| formula | symmetry | system | functional | remark | surface energy γ [J/m2] |
|---|---|---|---|---|---|
| La3ZnO | Cmcm, orthorhombic | (010) slab | r²SCAN | - | 0.77 |
| Li2SiS3 | Cc, monoclinic | (110) slab | r2SCAN+rVV10 | - | 0.52 |
| Pr6MoO12 | R-3 | (0001) surface | r²SCAN | - | 0.77 |
| H-type La2Si2O7 | - | (010) slab | r²SCAN | - | 0.81 |
| AsTeSe4 | C2/m | (11-1) surface | r2SCAN+rVV10 | - | 0.28 |
| Ga4Te | I4/m | (121) surface | GGA-PBEsol | - | 0.19 |
| Mg2Cd2Te3Se | C2, monoclinic | (30-1) slab | r2SCAN+rVV10 | - | 0.45 |
| CaYZn10 | Pmmm, orthorhombic | (010) slab | r²SCAN | - | 1.20 |
| Ca2CuO2Cl | R-3m | (0001) surface | r2SCAN+rVV10 | may be polar | 1.88 |
| Sc3AsTe2 | C2/m, monoclinic | (131) slab | r2SCAN+rVV10 | - | 0.66 |
| Rb3Ga2As2 | Immm, orthorhombic | (001) slab | LDA | - | 0.20 |
| B2AsP | I-42d, tetragonal | (101) slab | r²SCAN | may be polar | 1.99 |
| Mg4CdSe5 | P3m1 | (11-20) surface | r²SCAN | - | 0.47 |
| RuAsTe | P2_1/c, monoclinic | (11-1) slab | r2SCAN+rVV10 | - | 1.45 |
| La3Ge2Cl | Immm, orthorhombic | (001) slab | r²SCAN | - | 0.78 |
| Mg7Pt2Au2 | Imm2 | (112) surface | r²SCAN | - | 1.06 |
| Ti3Ru4Si | Im-3m, cubic | (310) slab | r²SCAN | - | 3.02 |
| Ta5Re3 | Im-3m, cubic | (321) slab | r²SCAN | - | 3.51 |
| BaYSi4N7 | P63mc | (11-20) surface | r²SCAN | - | 1.80 |
| Hg2Ge2AsP3 | C2, monoclinic | (40-1) slab | r²SCAN | - | 0.57 |
| Pd5Se4 | I4/m, tetragonal | (310) slab | r²SCAN | perhaps lowered by a distortion | 0.41 |
| CdSb2 | P-3m1 | (01-11) surface | r2SCAN+D4 | - | 0.39 |
| beta-Li3PO4 | - | (110) slab | r2SCAN+rVV10 | - | 0.68 |
| Ti5Ru | C2/m, monoclinic | (310) slab | r²SCAN | - | 2.25 |